{"formula": "p(2×1)-O/Mo(110) (0.5 ML, threefold hollow)", "case": "surface Mo atom (bonded to H, 2 O and 10 Mo; 1.1 Å below the adsorbate-free surface's top heavy atom) beside reacted SiH3(NiPr2) (split into C6H16NSi (on O) and H (on Mo)), coverage = 0.89/nm2", "xc": "r²SCAN+rVV10", "remark": "other products may be lower", "d(Mo–H) [Å]": 1.99, "minimum Mo–O bond length [Å]": 2.04, "d_max(Mo–O) [Å]": 2.22, "Mo-Mo bond length (min) [Å]": 2.65, "longest Mo–Mo bond length [Å]": 3.20}